DFT results

According to r²SCAN+rVV10, NH$_{2}$ on GaN(10$\bar{1}$0) with each top-layer Ga capped by one F and each top-layer N by one H (coverage 1.01 × 10¹⁴ cm⁻², molecular state) has a q$_{ads}$ (Bader, net) of 0.03 e, a VL shift upon adsorption of -0.67 eV and a modulus of the adsorbate's Hirshfeld-projected spin magnetic moment of 0.95 μ_B. According to rev-vdW-DF2, atomic Br on Br-precovered (8.6 nm⁻²) Al/Sc-terminated Al$_{3}$Sc(111) (surface cell area 1.16 nm²) has a total net Bader charge summed over the adsorbate atoms of -0.71 e, an adsorbate-induced work function change of -0.03 eV and a maximum harmonic vibrational wavenumber of the adsorbate of 157 1/cm. According to rev-vdW-DF2, CH$_{3}$O adsorbed on Ru(10$\bar{1}$5) precovered with 1.2 chd per nm² (1.69 nm² cell, chd: 1,3-cyclohexadiene) has a total net Bader charge summed over the adsorbate atoms of -0.49 e, an adsorbate-induced work function change of -0.10 eV and a maximum harmonic vibrational wavenumber of the adsorbate of 2984 1/cm. At the rev-vdW-DF2 level, Cu(dmap)2 adsorbed on Al-terminated θ-CuAl2(001) precovered with 2.7 CH3CH(CH2)CH3 per nm² (1.83 nm² cell, dmap: 1-dimethylamino-2-propoxide) (remark: the surface itself rearranges; the layer rearranges into a higher form than its reference, and a lower one may exist; the search may have missed a lower arrangement of the layer) shows a total net Bader charge summed over the adsorbate atoms of -1.97 e, an adsorbate-induced work function change of -0.90 eV and a maximum harmonic vibrational wavenumber of the adsorbate of 3080 1/cm. At the r²SCAN+rVV10 level, ZnEt2 adsorbed on bare ZrN(100) (coverage 0.73 per nm², intact) shows a q$_{ads}$ (Bader, net) of -0.36 e and a work function shift upon adsorption of 0.27 eV. At the rev-vdW-DF2 level, Ir(acac)3 on the H-covered Ir(211) surface (H coverage 5.5 nm⁻²) (1.82 nm² cell, acac: acetylacetonate) shows a total net Bader charge summed over the adsorbate atoms of 0.09 e, an adsorbate-induced work function change of -1.83 eV and a maximum harmonic vibrational wavenumber of the adsorbate of 3112 1/cm. According to rev-vdW-DF2, atomic Br adsorbed on Si-terminated TaSi2(10-12) precovered with 15.7 Si per nm² (1.53 nm² cell) (remark: the surface itself rearranges; the layer rearranges into a lower form than its reference; the layer has a lower arrangement that the search missed; the layer is metastable) has a total net Bader charge summed over the adsorbate atoms of -0.64 e, an adsorbate-induced work function change of 0.09 eV and a maximum harmonic vibrational wavenumber of the adsorbate of 193 1/cm. At the rev-vdW-DF2 level, Ta(CH3)(NH3)Cl2 adsorbed on N-terminated ε-TaN(10-11) (remark: some starts fell apart, so it may be short-lived) shows a total net Bader charge summed over the adsorbate atoms of 0.04 e and a ΔWF on adsorption, 1.12 nm² per adsorbate of -0.12 eV. According to rev-vdW-DF2, adsorbed CH$_{4}$ on the Si-terminated tetragonal-phase WSi$_{2}$(112) slab with a preadsorbed CH$_{3}$ coverage of 4.8 nm⁻² (surface cell area 1.24 nm²) has a total net Bader charge summed over the adsorbate atoms of -0.01 e, an adsorbate-induced work function change of -0.03 eV and a maximum harmonic vibrational wavenumber of the adsorbate of 3057 1/cm. According to rev-vdW-DF2, Al(CH3)2 adsorbed on Al-terminated RuAl(100) precovered with 1.9 dmbd per nm² (1.61 nm² cell, dmbd: 2,3-dimethylbutadiene) (remark: the program warned about an electronic state) has a total net Bader charge summed over the adsorbate atoms of 0.47 e, an adsorbate-induced work function change of -0.09 eV and a maximum harmonic vibrational wavenumber of the adsorbate of 3022 1/cm. At the r²SCAN+rVV10 level, acetylacetone (enol) adsorbed on bare β-Si3N4(10-10) (coverage 0.76 × 10¹⁴ cm⁻², molecular state) (remark: at best metastable, as a reacted form is lower in r2SCAN+rVV10; a bond of the surface opens) shows a q$_{ads}$ (Bader, net) of -1.52 e, a VL shift upon adsorption of -0.52 eV and a modulus of the adsorbate's Hirshfeld-projected spin magnetic moment of 0.00 μ_B. At the r²SCAN+rVV10 level, hexafluorobutadiene adsorbed on Ge(100)-(2×1), with one OH and one H on each dimer, and every OH on the same side of the row (coverage 0.78 × 10¹⁴ cm⁻², molecular state) (remark: at best metastable, as a reacted form is lower in r2SCAN+rVV10) shows a q$_{ads}$ (Bader, net) of -0.03 e and a VL shift upon adsorption of -0.02 eV. At the rev-vdW-DF2 level, MoO$_{2}$I$_{2}$ adsorbed on Mo(110) with a precoverage of 3.6 C$_{2}$H$_{5}$ nm⁻² (surface cell area 1.12 nm²) shows a total net Bader charge summed over the adsorbate atoms of -2.27 e, an adsorbate-induced work function change of 0.68 eV and a maximum harmonic vibrational wavenumber of the adsorbate of 521 1/cm. According to rev-vdW-DF2, cyclic C(O)CCHCHCHCCHCH adsorbed on the Rh(100) surface has a total net Bader charge summed over the adsorbate atoms of -0.86 e, a ΔWF on adsorption, 1.16 nm² per adsorbate of -0.82 eV and a maximum harmonic vibrational wavenumber of the adsorbate of 3080 1/cm. According to rev-vdW-DF2, SiHI$_{2}$ on the Si-terminated (111) facet of TiSi$_{2}$ (C54 structure) after preadsorption of 4.4 CH$_{3}$CH(CH$_{3}$)O per nm² (surface cell area 1.36 nm²) (remark: the surface itself rearranges; the layer rearranges into a higher form than its reference, and a lower one may exist; the layer has a lower arrangement that the search missed; the search may have missed a lower arrangement of the layer) has a total net Bader charge summed over the adsorbate atoms of -0.53 e, an adsorbate-induced work function change of 0.62 eV and a maximum harmonic vibrational wavenumber of the adsorbate of 2058 1/cm. According to rev-vdW-DF2, adsorbed CCHCHCHC on the mixed Ru/Si-terminated (110) surface of CsCl-type RuSi with a precoverage of 14.4 Si atoms per nm² (surface cell area 0.97 nm²) (remark: the surface itself rearranges) has a total net Bader charge summed over the adsorbate atoms of -3.35 e, an adsorbate-induced work function change of -0.25 eV and a maximum harmonic vibrational wavenumber of the adsorbate of 3071 1/cm.